DFT results

According to ωB97X-D3(BJ), gaseous Ru(O2CH)3 (name: tris(formato)ruthenium) has a zero point energy (ZPE) of 2.029 eV.